formula, space group, system, functional, result
IrSb, P63/mmc, "neutral Ir vacancy, Ir-rich", r2SCAN meta-GGA, formation energy -0.22 eV
Mn3GaN, Pm-3m, "(100) surface, ending in Mn2N over MnGa", r2SCAN meta-GGA, work function 3.64 eV